DFT-r2SCAN run on cubic ThS2 (space group Fm-3m, cubic) finished: magnetic moment = 0.0 μB per atom
DFT-r2SCAN run on rhombohedral Rh3RuAs12 (space group R-3, rhombohedral) finished: magnetic moment = 0.0 μB per atom
DFT-r2SCAN run on monoclinic Sr2VO5H (space group P21/c, monoclinic) finished: magnetic moment = 0.0 μB per atom
DFT-r2SCAN run on trigonal Sc2C (space group P-3m1, trigonal) (remark: the magnetic order is undecided) finished: abs(P(E_F)) = 42 %
DFT-HSE06 run on BiBeO2F (space group P4mm) finished: calculated min. direct gap = 4.43 eV
TASK run on WSI (space group F-43m) finished: calculated direct–fundamental bandgap difference (TASK) = 0.09 eV
r²SCAN+rVV10 run on Lu7Pd2Te2 (space group Imm2) finished: density = 10.21 g/cm³, ΔE vs. competing phases = -9 meV per atom, cohesion energy = 5.07 eV/atom, D(E_F) = 0.75 per eV per atom
DFT-r2SCAN run on Li2RuO3 (space group P21/m), no spin finished: density = 5.24 g/cm³, cohesion energy = 4.69 eV/atom, D(E_F) = 0.672 per eV per atom
r²SCAN+rVV10 with independent particles and HSE06's gap run on CsBeAs (space group P63/mmc) finished: ion-clamped dielectric constant within the independent-particle approximation (IPA) = 6.78, variation of the optical absorption onset with polarisation = 0.54 eV, theoretical maximum solar cell efficiency for a film 500 nm thick = 22.0 %, absorption coefficient at 589 nm = 6.37 per μm
rev-vdW-DF2 run on tetragonal MgNaN (space group P4/nmm, tetragonal) finished: density = 2.46 g/cm³, ΔE vs. competing phases = 105 meV per atom
r²SCAN+rVV10 run on K2PtAs2 (space group Cmcm) finished: volume = 27 A^3/atom
DFT-r2SCAN run on NbReSi (space group Pnma) finished: magnetic moment = 0.0 μB per atom
PET-MAD, anharmonic (SCPH), at 300 K, on a structure that the potential relaxed and DFT didn't run on tetragonal ZrHfF8 (space group P-42m, tetragonal), temperature: 300 finished: volume at room temperature from SCPH with a machine-learned potential = 11.03 A^3/atom
DFT-r2SCAN run on Y2InAl3 (space group P63/mmc) finished: volume = 21 A^3/atom
DFT-r2SCAN run on NaY3SiS7 (space group P63) finished: density = 3.66 g/cm³, ΔE vs. competing phases = 60 meV per atom, cohesion energy = 5.09 eV/atom; vs experiment: density = 3.821 g/cm³ (hexagonal, single crystal, calculated from cell, X-ray)
DFT-r2SCAN run on triclinic Zn19Si9O40S (space group P1, triclinic) finished: volume = 12 A^3/atom
r²SCAN+rVV10, for the best-conducting or the mean polarisation run on tetragonal LuSbTe (space group P4/nmm, tetragonal) finished: lowest plasmon energy ħω_p (highest-conductivity or averaged polarization) = 17.26 eV
DFT-r2SCAN run on Au3HgBi2 (space group R-3m) finished: magnetic moment = 0.0 μB per atom
DFT-r2SCAN run on tetragonal BiHgHf (space group P4/nmm, tetragonal) finished: formation energy per atom = -0.1 eV/atom
DFT-r2SCAN run on HfNb3GaC3 (space group R3m) finished: formation energy per atom = -0.7 eV/atom
DFT-r2SCAN run on orthorhombic TiLi4O4 (space group Cmcm, orthorhombic) (remark: without LO-TO splitting) finished: highest phonon wavenumber at q = 0 (without LO–TO splitting) = 766 1/cm
r²SCAN+rVV10 run on cubic BiTlNa2 (space group Fm-3m, cubic) finished: formation energy per atom = -0.4 eV/atom
DFT-r2SCAN run on orthorhombic Pd2RbCsTe4 (space group C2221, orthorhombic) finished: formation energy per atom = -0.7 eV/atom
DFT-r2SCAN run on orthorhombic PbTlSCl (space group Cmc21, orthorhombic) finished: magnetic moment = 0.0 μB per atom
DFT-r2SCAN run on LiZn2BO4 (space group Pc) finished: conduction-band effective mass = 0.42 mₑ
a calculation of effective masses (r²SCAN on HSE06's structure, without spin-orbit coupling) run on Sr3GaN3 (space group P63/m) finished: hole effective mass in the lightest direction = 0.72 mₑ, highest hole effective mass in any crystal direction = 12.07 mₑ, separation ΔE between the top valence band and the next lower band at the hole band edge = 0.11 eV, minimum energy separation to the next conduction band for states near the CBM = 1.35 eV, smallest energy separation to the next band among states near the valence band maximum = 0.00 eV, r2SCAN mean effective mass m* of the heavier carrier type = 1.94 mₑ
r²SCAN+rVV10 run on hexagonal Ba2AsCl (space group P63/mmc, hexagonal) finished: incompressibility = 31 GPa
DFT-r2SCAN run on monoclinic NbLi2O3 (space group C2/m, monoclinic) finished: magnetic moment = 0.0 μB per atom
DFT-r2SCAN run on cubic PdMg2Si (space group F-43m, cubic) finished: width of the photon-energy range with indefinite permittivity = 0.00 eV, chroma √(a*² + b*²) = 3, L* value = 78, redness (a*) = 0.00, b* = -3, smallest principal plasma frequency ħω_p = 3.18 eV
PBEsol, from the optical spectrum run on tetragonal Hg2Ca2Sr (space group I4/mmm, tetragonal), wavelength: 532, thickness: 10 finished: Drude plasma frequency = 4.14 eV
r²SCAN+rVV10 run on monoclinic InAuCl4 (space group C2/c, monoclinic) finished: formation energy per atom = -1.0 eV/atom
r²SCAN+rVV10 run on Cs2GeCl4 (space group Pnma) finished: magnetic moment = 0.0 μB per atom